First-principles data

Task: estimate the r2SCAN result for Mg2CaP2 in P-3m1 (evaluated at temperature T = 300 K).
Answer: a-axis phonon thermal conductivity κph 8.7 W/(m·K), lattice thermal conductivity along the b axis 8.7 W/(m·K) and κ_lat (c axis) 7.6 W/(m·K)